First-principles data

1. Co1 Mo1 Ta1 Ti1 (1 1 0) surface (F-43m, #216), d_slab = 6.5 Å: DFT (r2SCAN) γ_surf 2.75 J/m^2
2. AuCu2Zn (I-4m2), (100) surface, 7.5 Å film: DFT (r2SCAN) γ_surf 1.41 J/m^2
3. Mo3 Si2 V3 (10-10) surface (R32, #155), d_slab = 3.9 Å: PET-MAD-S 1.6 (machine-learned potential) γ_surf 2.81 J/m^2
4. V2WB6 (P6/mmm), (10-10) surface, 13.6 Å film: DFT (r2SCAN) γ_surf 2.57 J/m^2
5. Na1 O2 Tl1 (0 0 1) surface (I4_1/amd, #141), d_slab = 9.4 Å: MACE-MPA-0 (machine-learned potential) γ_surf 0.79 J/m^2
6. Mg4 Pt3 (0001) surface (R-3m, #166), d_slab = 7.1 Å: GAM γ_surf 0.70 J/m^2
7. Ag1 Ba1 Na1 Se4 Sn1 (1 0 0) surface (I-4, #82), d_slab = 7.4 Å: PBEsol+D3(BJ)+SOC γ_surf 0.51 J/m^2
8. Bi1 Ga1 Hf2 Pt2 (1 1 0) surface (I-42d, #122), d_slab = 6.7 Å: MS1 (remark: doubtful: it includes the strain energy of another functional's geometry) γ_surf 1.72 J/m^2
9. Ca1 Sb1 (10-10) surface (P6_3/mmc, #194), d_slab = 16.4 Å: DFT (PBEsol) (remark: doubtful: the cells may differ in a second way, such as a distortion that only some of them made, so their differences needn't come from the stated change) γ_surf 0.51 J/m^2
10. Cr2 Sb1 Te6 (11-20) surface (P-31m, #162), d_slab = 3.5 Å: LDA+SOC (remark: not the ground state; doubtful: it includes the strain energy of another functional's geometry) γ_surf 0.62 J/m^2
11. As2 Ga3 In2 Sb3 (0 1 0) surface (Imm2, #44), d_slab = 8.6 Å: r2SCAN+D3(BJ)-ATM+SOC (remark: doubtful: it includes the strain energy of another functional's geometry) γ_surf 0.62 J/m^2
12. As1 Hf1 P1 Zr1 (11-20) surface (P-6m2, #187), d_slab = 3.7 Å: DFT (r2SCAN) γ_surf 1.32 J/m^2